CsI2 (#123), no spin by r2SCAN+rVV10 → heat of formation -1.15 eV per atom